Formula  Space group  Case  Theory  Remark  Result  experiment
intermetallic IrRh2CoAl4(11-20) surface  R-3m, #166  6.2 Å thick layer  r²SCAN+rVV10  doubtful: it includes the strain energy of another functional's geometry  surface energy 2.31 J/m²  -
Zr3TiNb3N8 (zirconium titanium niobium nitride)  R-3m, #166  neutral V(Zr), simulation box of 30 atoms  DFT (r2SCAN)  -  D(E) averaged from about 0.4 eV below to about 0.4 eV above EF 0.263 states/eV per atom  -
Mg2 Pb3 S2 Se3  Imm2, #44  -  DFT (r2SCAN)  -  ΔEf -0.94 eV per atom  -
Na4In3RhSe8 (sodium indium rhodium selenide)  R-3m, #166  -  rev-vdW-DF2  doubtful: it includes the strain energy of another functional's geometry  ΔEf -0.77 eV per atom  -
intermetallic Mg2AuAg  Fm-3m, #225  -  r²SCAN+SOC  -  D(E) averaged from about 0.4 eV below to about 0.4 eV above EF 0.268 states/eV per atom  -
MgTi2Ir2Co2Al  P-4m2  Zn substituting for Al, 1 in 4  r²SCAN+rVV10  -  D(E) averaged from about 0.4 eV below to about 0.4 eV above EF 0.330 states/eV per atom; spin polarisation of the electronic states near the Fermi level 51.20 %; net magnetic moment of the simulation cell (spin only) 3.156 Bohr magnetons; maximum atom-resolved spin moment 1.064 Bohr magnetons  -
intermetallic InGa4Bi  F-43m, #216  Tl(Ga), 6.25% Tl-doped  DFT-PBEsol  -  D(E) averaged from about 0.4 eV below to about 0.4 eV above EF 0.435 states/eV per atom  -
VPd5As (vanadium palladium arsenide)  P4/mmm, #123  Sb(As), 1-in-4 replacement  hybrid DFT (HSE06)  -  D(E) averaged from about 0.4 eV below to about 0.4 eV above EF 0.250 states/eV per atom; spin polarisation of the electronic states near the Fermi level 32.67 %; net magnetic moment of the simulation cell (spin only) 8.297 Bohr magnetons; maximum atom-resolved spin moment 2.018 Bohr magnetons  -
D022 VPd3  I4/mmm, #139  Ag(Pd) (site 1 of 2), 1-in-24 replacement  DFT-PBEsol  doubtful  D(E) averaged from about 0.4 eV below to about 0.4 eV above EF 0.834 states/eV per atom; spin polarisation of the electronic states near the Fermi level 12.64 %; net magnetic moment of the simulation cell (spin only) 2.204 Bohr magnetons; maximum atom-resolved spin moment 0.969 Bohr magnetons  -
YNb17C9 (yttrium niobium carbide)  R3m, #160  -  DFT (r2SCAN)  -  D(E) averaged from about 0.4 eV below to about 0.4 eV above EF 0.475 states/eV per atom  -
intermetallic SrAu2Sn2  P21/m, #11  -  MS1  doubtful: it includes the strain energy of another functional's geometry  ΔEf -0.69 eV per atom  -
CaCoGa6  P4/mmm  -  DFT (r2SCAN)  -  cell length a 4.130 angstrom; unit-cell edge length c 8.237 angstrom  -
Ni4AuS8 (nickel gold sulfide)  F-43m, #216  neutral Au(Ni), simulation box of 26 atoms  HSEsol  -  D(E) averaged from about 0.4 eV below to about 0.4 eV above EF 0.407 states/eV per atom  -
LiCa2TcH6 (lithium calcium technetium hydride)  Fm-3m, #225  neutral O(i), 40-atom supercell, elemental reference states  DFT (r2SCAN)  -  E_f -3.37 eV  -
Hf2CrN3 (hafnium chromium nitride)  Immm, #71  neutral B(i), 30-atom supercell, elemental reference states  hybrid DFT (HSE06)  doubtful: it includes the strain energy of another functional's geometry  E_f 5.10 eV  -
trivanadium tetrasulfide  P63/m, #176  -  revTPSS  doubtful: it includes the strain energy of another functional's geometry  ΔEf -1.06 eV per atom  -
Zr2TiSe6 (zirconium titanium selenide)  P-31m, #162  sheet, 1L  HSE06+D3  -  IP 5.93 eV  -
CaFeSbO5  C2/c  Cd substituting for Fe, 1 in 4  DFT (r2SCAN)  doubtful  calculated largest spacing between adjacent energy levels near the Fermi level 0.718 eV  -
intermetallic ScHfRuCo(110) surface  F-43m, #216  6.7 Å thick layer  HISS+SOC  doubtful  D(E) averaged from about 0.2 eV below to about 0.2 eV above EF 0.458 states/eV per atom  -
intermetallic Co3NiCu6  C2, #5  -  EAM (force field)  -  speed of sound (shear waves, polycrystal) 2.597 km s⁻¹; Debye temperature from elastic constants 382.3 K  -
MgCuP (magnesium copper phosphide)  F-43m, #216  (110) surface, 6.1 Å thick layer  hybrid DFT (HSE06)  -  IP 4.31 eV  -
intermetallic Ag13In2(100) surface  P-1, #2  9.9 Å thick layer  TM  -  D(E) averaged from about 0.2 eV below to about 0.2 eV above EF 0.292 states/eV per atom  -
cubic perovskite BaNbO3  Pm-3m  -  DFT (r2SCAN)  -  cell length a 4.099 angstrom; crystal density 6.707 g/cm^3; mean nearest-neighbour (NN) spacing 2.219 angstrom; average distance from Nb to its 6 nearest neighbors 2.050 angstrom  a = 4.093 Å (perovskite, second of two samples, powder diffraction)
CdSn2I6 (cadmium tin iodide)  C2/m, #12  -  DFT (LDA)  -  me* 0.40 m_e  -
intermetallic IrRh  R-3m, #166  neutral C(i), simulation box of 32 atoms  DFT-PBEsol  -  D(E) averaged from about 0.4 eV below to about 0.4 eV above EF 1.127 states/eV per atom  -
C1 Si11  P-4m2, #115  neutral V(Si) (site 4 of 6), 48-atom simulation cell, Si-rich chemical potentials  hybrid DFT (HSE06)  doubtful: it includes the strain energy of another functional's geometry  E_f 3.61 eV  -
BaPdAg2In4  R-3m  -  DFT (r2SCAN)  -  cell length a 4.685 angstrom; unit-cell edge length c 31.11 angstrom; crystal density 7.740 g/cm^3; mean nearest-neighbour (NN) spacing 2.935 angstrom; smallest interatomic separation 2.822 angstrom  -
Cd2 Ge1 Hg2 Se8 Si1  C2, #5  -  DFT (r2SCAN)  -  mean atomic volume 26.8 Å3/atom  -
LaPtBN  P4/nmm  -  DFT (r2SCAN)  -  mean atomic volume 14.5 Å3/atom  -
α″-Fe8N(101) surface  -  16.5 Å thick layer  DFT (r2SCAN)  -  total magnetic moment per atom 2.40 μ_B/atom  -
intermetallic MoMnNi14  P4/mmm, #123  Cu(Ni) (site 1 of 5), 1-in-28 replacement  DFT (r2SCAN)  -  cell length a 4.994 angstrom; unit-cell edge length c 7.051 angstrom; average nearest-neighbor distance at the 12-coordinate dopant site 2.489 angstrom; atomic volume change ΔΩ/Ω0 0.101 %  -
intermetallic BaPt2Zn2(100) surface  I4/mmm, #139  10.8 Å thick layer  BEEF-vdW  -  calculated bandgap 0.00 eV  -